DFT results

| compound | space group | functional | result |
|---|---|---|---|
| tetragonal hafnium gallium antimonide Hf5Ga2Sb | I4/mcm | r²SCAN | nearest neighbours (Hf–Ga) 2.78 Å; nearest neighbours (Hf–Sb) 2.97 Å |
| hexagonal rhodium niobium telluride RhNb3Te6 | P6322 | r²SCAN | nearest neighbours (Rh–Te) 2.70 Å; nearest neighbours (Nb–Te) 2.79 Å |
| HfZrAu6 | C2/m | r²SCAN | nearest neighbours (Hf–Au) 2.88 Å; nearest neighbours (Au–Au) 2.89 Å; nearest neighbours (Zr–Au) 2.90 Å |
| Rb2KAlCl6 | Fm-3m | r²SCAN+rVV10 | nearest neighbours (Al–Cl) 2.32 Å; nearest neighbours (K–Cl) 2.89 Å; nearest neighbours (Rb–Cl) 3.70 Å |
| trigonal sodium manganese neptunium bromide NaMnNpBr6 | P-31c | r²SCAN+U | nearest neighbours (Mn–Br) 2.71 Å; nearest neighbours (Np–Br) 2.91 Å; nearest neighbours (Na–Br) 3.02 Å |
| C11H24BrNO2 | P-1 | r²SCAN+rVV10 | nearest neighbours (H–O) 1.01 Å; nearest neighbours (C–H) 1.09 Å; nearest neighbours (C–O) 1.21 Å; nearest neighbours (C–N) 1.50 Å; nearest neighbours (H–Br) 2.12 Å |
| orthorhombic cesium palladium hydride CsPdH2 | Cmcm | r²SCAN | nearest neighbours (Pd–H) 1.74 Å; nearest neighbours (Cs–H) 3.16 Å |
| Ba4AmIr3O12 | C2/m | r²SCAN | nearest neighbours (Ir–O) 1.96 Å; nearest neighbours (Am–O) 2.18 Å; nearest neighbours (Ba–O) 2.73 Å |
| hexagonal magnesium copper antimonide MgCuSb | P63/mmc | r²SCAN | nearest neighbours (Cu–Sb) 2.50 Å; nearest neighbours (Mg–Cu) 3.13 Å |
| VPd4Pt | P2/m | r²SCAN | nearest neighbours (V–Pd) 2.69 Å; nearest neighbours (Pd–Pt) 2.71 Å |
| titanite-type CaSi2O5 | C2/c | r²SCAN | nearest neighbours (Si–O) 1.63 Å; nearest neighbours (Ca–O) 2.26 Å |
| monoclinic Eu2CN2Br2 | C2/m | r²SCAN | nearest neighbours (C–N) 1.23 Å; nearest neighbours (Eu–N) 2.60 Å; nearest neighbours (Eu–Br) 3.10 Å |
| monoclinic RbNa2Fe3P4O14Cl | C2/c | r²SCAN+U | nearest neighbours (P–O) 1.51 Å; nearest neighbours (Fe–O) 1.96 Å; nearest neighbours (Na–O) 2.33 Å; nearest neighbours (Fe–Cl) 2.49 Å; nearest neighbours (Rb–O) 3.14 Å |
| orthorhombic thulium iridium germanide TmIrGe | Pnma | r²SCAN | nearest neighbours (Ir–Ge) 2.53 Å; nearest neighbours (Tm–Ge) 2.92 Å |
| rhombohedral Mg3Rh4Al intermetallic | R-3m | r²SCAN | nearest neighbours (Rh–Al) 2.57 Å; nearest neighbours (Mg–Rh) 2.61 Å |
| Ba2CuIn4Ga3 | P-4m2 | r²SCAN | nearest neighbours (Cu–In) 2.73 Å; nearest neighbours (In–Ga) 2.73 Å; nearest neighbours (Ba–Ga) 3.61 Å |